DFT results

| compound | symmetry | theory | wavenumber of the lowest-lying optical phonon at the Brillouin zone centre (negative if imaginary) [cm^-1] |
|---|---|---|---|
| ordered GaP0.4As0.6 | Imm2 | PET-OMAD-S+D3(BJ) (machine-learned potential) | 60.46 |
| MoSiC2 | P6_3mc | DFT-PBE | 79.71 |
| HfPtBi | I4mm | DFT-PBE | 36.26 |
| Ta2NbN3 | P-62c | PET-MAD-S 1.6 (machine-learned potential) | 150.2 |
| TaNbRu2 | P2/m | DFT-PBEsol | 62.36 |
| Ru3Co2NiAl6 | P-3m1 | SevenNet-0 (machine-learned potential) | 77.19 |
| CoNiB | Fmmm | MACE-MPA-0 (machine-learned potential) | 124.5 |
| ordered In0.5Ga0.5Se | P6_3mc | PET-MAD-S 1.6+D3(BJ) (machine-learned potential) | 17.99 |